Calculated properties

* Al₇N₂P₅ (I4̄m2): r²SCAN E_f -0.8 eV atom⁻¹
* AgBi₃O₆ (P2/m), cell parameters taken from CuBi₃O₆: PBEsol (remark: doubtful) direction-averaged hole mass mh (harmonic mean) 3.443 m₀
* Lu2InGaC2O2 (P3m1): PBEsol Debye characteristic temperature from elastic data 423.3 K
* Na₂MgBr₂Cl₂ (I4/mmm): r²SCAN+SOC V/N 26 A^3/atom
* C₁₀H₁₂Br₂CuN₄O₂ (P1̄), pressure: 2 GPa: PET-OMat-S+D3(BJ) (machine-learned potential) (remark: without LO-TO splitting) highest phonon wavenumber at q = 0 (without LO–TO splitting) 3164 1/cm
* La₂Pt₂Pd₂P₃ (I4̄m2): TASK N(E) within ~0.2 eV of EF 0.197 states/eV per atom
* Cu₂HgGeS₄ (Pmn2₁), pressure: 12 GPa: PBEsol median optical transition energy E_med 4.431 eV
* Zr₃GeO₈ (I4̄2m), +1.6% [001] uniaxial strain, lateral dimensions fixed: SCAN+rVV10 calculated smallest valence-to-conduction band gap at the same k-point 4.771 eV
* PbTiAs2O8 (C2/m), +4.5% biaxial strain in the (010) plane: HSE06+BSE binding energy of the lowest Q = 0 exciton 0.993 eV, refractive index at 589 nm including excitonic effects 2.120
* CaLiBi (P4/nmm): PET-OMat-S (machine-learned potential) (remark: without LO-TO splitting) highest phonon wavenumber at q = 0 (without LO–TO splitting) 346 1/cm
* InAlPAs (P3m1), -1.5% [11̄00] uniaxial strain: HSE06 calculated bandgap 1.6 eV
* CdB₂GeO₆ (R3̄): TASK effective mass of electrons 0.52 m₀
* RhNi3Cu3Al (R3m): mBEEF N(E) within ~0.2 eV of EF 0.730 states/eV per atom
* NiO (I4/m), cell parameters taken from ZnO: BEEF-vdW calculated bandgap 0.0 eV; vs observed: unstrained NiO (NaCl type, Fm-3m): band gap = 4.0 eV
* HfMo₃C₂N₂ (C2/m): MS-PBEl N(E) within ~0.2 eV of EF 0.227 states/eV per atom
* MoV₃O₈ (P2/m): PET-OMat-S (machine-learned potential) (remark: doubtful: it relaxed to a cell whose proportions differ from the given one's by over 8%) VRH shear modulus G 106.5 GPa, isotropic Young's modulus in the Voigt–Reuss–Hill (VRH) scheme 273.8 GPa, Poisson's ratio (Hill) 0.285, polycrystalline P-wave velocity 8.530 km s⁻¹, transverse elastic wave velocity in the polycrystal 4.677 km s⁻¹, Debye characteristic temperature from elastic data 704.4 K
* Cu₅Ge (R32), -0.75% [112̄0] uniaxial strain: r²SCAN lattice parameter a 4.463 angstrom, lattice constant c 12.59 angstrom, mass density 9.015 g cm⁻³, ⟨dNN⟩ 2.556 angstrom, distance from copper to the closest atom in its first coordination shell 2.552 angstrom, longest Cu–X distance (X = first-shell neighbor) 2.589 angstrom
* BeMgGe₂P₄ (I4̄): r²SCAN V/N 20 A^3/atom
* C₃₄H₁₆ (P2₁/c): HSE06+D3 effective mass of electrons 1.31 m₀
* CaIn₂Te₄ (I422): r²SCAN effective mass of electrons 0.23 m₀
* Ba3Sr2CaPd3Ag3 (C2), +2% biaxial strain in the (100) plane: r²SCAN+rVV10 V/N 31 A^3/atom
* Sc₅MnPd₄ (P4/mmm), ferromagnetic (001) planes stacked antiferromagnetically: HSE06 (remark: doubtful: it includes the strain energy of another functional's geometry) E − EFM (FM-initialized reference) -5.74 meV per Mn atom
* Sr₃Mg₂Ag₂As₄ (P3̄m1): r²SCAN+rVV10 V/N 25 A^3/atom
* AgZn2GaS4 (Ama2): r²SCAN effective mass of electrons 0.18 m₀